(110)-oriented PbB2Se4 surface in I422
functional: DFT-r2SCAN
surface energy: 0.25 J m⁻²

platinum germanide Pt2Ge3 in Pnma, Si interstitial (Si_i)
functional: DFT-r2SCAN
remark: with the framework broken
interstitial silicon binding energy: -1.17 eV

Ca2Ta2O7 in Fd-3m, ion: Cu, by: interstitial, directions: 1
functional: a learned potential (on structures that it relaxed and DFT didn't)
E_m (Cu_i, lowest-barrier path, MLIP): 1.971 eV

Pd3Tl2S2 in R-3m, (0001) surface
functional: RPA, on RPBE's structures
remark: relaxed again to a volume 10% larger than its try's
E_ads^RPA(OH): 0.80 eV
E_ads(O) from the RPA: 1.96 eV
adsorption energy difference (O minus OH) in the random phase approximation: 1.16 eV

ZnSnF6 in R-3
functional: r2SCAN+U, scaled to measurement
Mn²⁺ luminescence energy from r2SCAN+U: 2.20 eV

AuCd-type MoPt
functional: DFT-r2SCAN
shear elastic modulus: 150 GPa
elastic modulus: 385 GPa

Y5TiN4 in C2/m
functional: DFT-r2SCAN
magnetic moment: 0.00 μB/atom

Cu2GaAlS4 in I-4, interstitial Ni
functional: the study of a defect (r2SCAN, against HSE06's band edges)
defect formation energy (DFE) with E_F at the center of the band gap, under defect-favoring growth conditions: 1.74 eV
midgap interstitial formation energy E_form relative to the elemental phase: 1.67 eV

Sr-Ir-Ga compound SrIrGa3 in I4mm, (001) slab
functional: RPBE
H adsorption energy (RPBE): -0.06 eV

cadmium zirconium fluoride CdZrF6 in R-3, (10-11) slab
functional: r2SCAN+rVV10
valence band maximum below the vacuum level: 10.25 eV

(010)-oriented Ag2GeSeS2 surface in Imm2
functional: r2SCAN+rVV10
surface energy: 0.39 J m⁻²

Ca2TaN3 in C2/c
functional: DFT-HSE06
computed minimum direct energy gap: 3.64 eV
computed band gap with SOC: 3.60 eV

silver magnesium sulfide Ag6MgS4 in P42/nmc
functional: r2SCAN+rVV10
mean atomic volume: 20.6 Å^3/atom

Cs8NiAu8I15Br8 in P1
functional: r2SCAN+rVV10
shear elastic modulus: 6 GPa
elastic modulus: 17 GPa

(110)-oriented cubic CdSe surface in F-43m
functional: r2SCAN+rVV10
E_vac − E_CBM (semilocal DFT): 4.85 eV
semilocal ionisation potential IP = E_vac − E_V: 5.92 eV
expt.: CdSe (P63mc): electron affinity 4.95 eV (approximate value); CdSe (phase not stated): ionisation energy 6.62 eV (single crystal, (110) face, 1x1 surface)

sodium cadmium chloride Na2CdCl4 in Pbam
functional: DFT-r2SCAN
mean atomic volume: 23.6 Å^3/atom

silver mercury indium selenide AgHg2InSe4 in I-4
functional: DFT-HSE06
computed minimum direct energy gap: 0.36 eV
computed band gap with SOC: 0.26 eV

Ba5OS4 in I4
functional: DFT-r2SCAN
magnetic moment: 0.00 μB/atom

GaAsSe3 in Cmc21
functional: DFT-HSE06
computed E_g: 0.90 eV

Ag2CdSiS4 in Pmn21, (010) surface
functional: r2SCAN+rVV10
E_vac − E_CBM (semilocal DFT): 4.14 eV
semilocal ionisation potential IP = E_vac − E_V: 5.65 eV

Ti-Mo compound TiMo5 in C2/m
functional: DFT-r2SCAN
remark: +1.26 eV and +1.23 eV on other faces
E_ads(H) − E_ads(N) (r2SCAN): 1.54 eV

molybdenum palladium platinum nitride Mo3PdPtN in P213, (221) slab
functional: DFT-r2SCAN
surface energy: 2.53 J m⁻²

Rb2TcI4Br2 in I4/mmm
functional: r2SCAN+rVV10
mean atomic volume: 36.9 Å^3/atom

Hf-Al compound Hf4Al3 in P6/mmm, (11-22) slab
functional: DFT-r2SCAN
surface energy: 2.19 J m⁻²

calcium titanium nitride CaTi3N in P4/mmm, (001) slab
functional: DFT-r2SCAN
surface energy: 0.96 J m⁻²

hafnium zirconium carbide Hf5ZrC6 in C2/m
functional: DFT-r2SCAN
shear elastic modulus: 191 GPa
elastic modulus: 453 GPa

(110)-oriented Ruddlesden-Popper Sr2ZrO4 surface in I4/mmm
functional: r2SCAN+rVV10
surface energy: 1.12 J m⁻²

zirconium nickel oxide Zr3NiO in Cmcm
functional: DFT-r2SCAN
mean atomic volume: 16.0 Å^3/atom

palladium telluride PdTe in P42/m, (110) slab
functional: r2SCAN+rVV10
remark: perhaps lowered by a distortion
surface energy: 0.71 J m⁻²

barium copper telluride BaCu2Te2 in Pnma
functional: DD-r2SCANH with spin-orbit coupling
computed E_g: 1.12 eV

Cu2GeO3 in Cc, N on O's site
functional: the study of a defect (r2SCAN, along one configuration coordinate)
Huang-Rhys factor of the defect: 9.9
room-temperature spectral width of the acceptor emission: 0.28 eV

(01-12)-oriented La3Mn2Sb3O14 surface in R-3m
functional: DFT-r2SCAN
valence band maximum below the vacuum level: 3.10 eV